[optB88-vdW] Li2CdGe [Fm-3m]: density of states within about 0.4 eV of the Fermi level = 0.284 states/eV per atom